Calculated properties

InGaZnO4 in a low-density amorphous state at 4.75 g/cm³, O atom (bonded to 2 In and 1 Zn; 3.59 Å from the defect) at an O vacancy holding one H (charge -1; as H on metal; the missing O was bonded to 1 In, 1 Ga and 1 Zn; nearest metals Zn at 1.6 Å, Ga at 2.0 Å, In at 2.5 Å, Ga at 3.2 Å and Zn at 3.7 Å)
functional: r2SCAN
remark: such values missed their lab check; a learned potential made the glass; metals trap two of the electrons, and in HSE06 such forms are almost never as stable as charge +1
NQCC C_Q for ¹⁷O: 5.66 MHz
electric field gradient asymmetry parameter: 0.78

α-cristobalite SiO2(101) surface with 4.9 single silanol groups per nm², Cl atom (in ClH3MoO3; bonded to Mo) of the adsorbed product of the step O-MoCl2(OH)2* + H2O → O-MoCl(OH)3* + HCl (earlier: MoCl5 binds at O-H and loses Cl as HCl, then H2O replaces the grafted group's Cl with OH, releasing HCl (twice)), coverage 0.61 per nm²
functional: r²SCAN on r²SCAN+rVV10 geometries
remark: the product may have lower forms
ground-state q_Bader(Cl): -0.60 e
Q_Bader of Cl (final state, incl. core-hole charge): 0.08 e
adsorbate Bader electron gain in the core-hole state (overstates charge transfer): 0.21